Computed values

| formula | system | method | remark | principal ¹¹⁵In hyperfine coupling constant of smallest magnitude [MHz] | ¹¹⁵In A-tensor principal component (middle in magnitude) [MHz] | largest-magnitude principal value of the ¹¹⁵In hyperfine tensor [MHz] |
|---|---|---|---|---|---|---|
| cubic indium(III) oxide | Mg_{In}–N_{O}, charge +2, spin 1, on the In site with 6 O at a mean 2.19 Å, about C1 symmetry, nucleus: In with 5 O at 2.10 to 2.17 Å, 3.47 Å from the atom with the most spin | hybrid DFT (HSE06) | the isotropic part lacks core polarization | 1.75 | 2.25 | 7.84 |